LaGaSeS (#6)
functional: HSE06
average of the 3 shortest interatomic distances from the Ga site: 2.522 Å